Calculated properties

Task: estimate the r2SCAN result for trigonal Ba-Rh-Pd-Au compound Ba6RhPdAu in P-31c.
Answer: worst-axis resistivity scaling figure of merit ρ_0 × λ 46.5 ×10⁻¹⁶ Ω m²

Q: What does r2SCAN give for ZrMn4B2 in Cmmm?
A: The worst-axis resistivity scaling figure of merit ρ_0 × λ is 64.9 ×10⁻¹⁶ Ω m².

Task: estimate the r2SCAN result for Ti2CSb in R-3m.
Answer: worst-axis resistivity scaling figure of merit ρ_0 × λ 18.5 ×10⁻¹⁶ Ω m²

Q: What does r2SCAN+rVV10 give for La8As4PS3 in R-3m?
A: The worst-axis resistivity scaling figure of merit ρ_0 × λ is 23.3 ×10⁻¹⁶ Ω m².